Simulation summary

## Rh5Co8Ni3 (P3m1), Fe substituting for Co (site 4 of 8), 12.5% Fe
TM results
DOS within ~0.4 eV of EF: 1.140 states/eV per atom
electron spin polarization in an energy window around EF: -31.49 %
M_tot per cell: 18.84 μ_B
largest local magnetic moment (spin contribution): 2.763 μ_B

## AuNb2C (R3m), (11-20) surface, 6.2 Å film
PET-OMat-S (machine-learned potential) results
surface energy per unit area: 2.06 J/m^2

## Cu2Ni4Co (C2/m)
HSE06 results
remark: doubtful: the cell isn't fully relaxed
net spin moment: 0.74 Bohr magnetons per atom

## ordered Rb0.8K0.2H (R-3m), (11-20) surface, 4.1 Å film
LDA results
remark: doubtful: it includes the strain energy of another functional's geometry
surface energy per unit area: 0.30 J/m^2

## VMo2 (Cmcm), (010) surface, 13.0 Å film
HSE06 results
remark: doubtful: it includes the strain energy of another functional's geometry
surface energy per unit area: 3.31 J/m^2

## Pb5Se5S (C2/m)
r2SCAN results
V/N: 29.5 Å3/atom

## ZrHfSe3Te (C2/m), neutral antisite hafnium on the zirconium sublattice (next to 6 Se), 36-atom cell, from the pure elements
PBEsol results
remark: doubtful: it includes the strain energy of another functional's geometry
formation enthalpy: -0.02 eV

## Rh2PdSi2 (P4/mbm), neutral Pd vacancy, 30-atom cell
r2SCAN results
DOS within ~0.4 eV of EF: 0.350 states/eV per atom

## GaCu6Mn (Amm2), cobalt incorporated on the copper sublattice (site 2 of 4), 1 in 24
r2SCAN results
DOS within ~0.4 eV of EF: 0.361 states/eV per atom
electron spin polarization in an energy window around EF: -9.33 %
M_tot per cell: 0.984 μ_B
largest local magnetic moment (spin contribution): 4.061 μ_B

## AuUCsTe3 (Cmcm), (110) surface, 12.5 Å film
r2SCAN results
remark: doubtful: it includes the strain energy of another functional's geometry
surface energy per unit area: 0.33 J/m^2

## Y8CN3 (R-3m)
TM results
DOS within ~0.4 eV of EF: 0.749 states/eV per atom

## Al4NP3 (Amm2), zinc incorporated on the aluminum sublattice (next to 4 P), 1 in 24
PBEsol results
ΔE_sub: 1.43 eV

## NbNa3Se4 (I-43m)
HSE06 results
V/N: 26.2 Å3/atom

## ordered Hf0.5Ti0.5N (I4_1/amd), (001) surface, 8.7 Å film
PBEsol results
DOS within ~0.2 eV of EF: 0.449 states/eV per atom

## PdTi2, (101)-cut slab, about 12 Å thick, with Hf for the outermost Ti
HSE06 results
DOS within ~0.2 eV of EF: 0.636 states/eV per atom

## Ti3Zr3GeSi2 (P-62m)
r2SCAN results
DOS within ~0.4 eV of EF: 0.654 states/eV per atom

## Al9Co2Y3 (Immm)
rev-vdW-DF2 results
DOS within ~0.4 eV of EF: 0.433 states/eV per atom

## In7Au2Sr3 (C2/m), gallium incorporated on the indium sublattice (7-fold site), 1 in 21
PET-OMat-S (machine-learned potential) results
ΔE_sub: 0.06 eV

## AgSrBaSb (F-43m), neutral barium monovacancy, 32-atom cell
HSE06 results
remark: doubtful: the k-mesh, or the interpolation on it, may be too coarse
calculated widest band gap in the vicinity of the Fermi level: 0.382 eV

## K2NaNbSe4 (I-42m), (100) surface, 12.0 Å film
LDA results
E_vac − E_CBM: 4.22 eV

## ordered Ba0.5Sr0.25Ca0.25 (P4mm), neutral antisite barium on the calcium sublattice, 32-atom cell, from the pure elements
PET-OMAD-S (machine-learned potential) results
formation enthalpy: -0.03 eV

## La2MgCa (P4/mmm), tantalum incorporated on the calcium sublattice, 1 in 8
r2SCAN results
lattice parameter a: 4.074 Å
c-axis lattice parameter: 8.318 Å
doped-site bond distance d_avg, averaged over the 14 nearest neighbours: 3.743 Å
volumetric strain based on volume per atom: -3.912 %

## SnAg (I4/m), (100) surface, 5.3 Å film
GAM results
work function φ: 4.17 eV

## Ag2Au8Cr (P-1)
optPBE-vdW results
remark: not the ground state
net spin moment: 0.35 Bohr magnetons per atom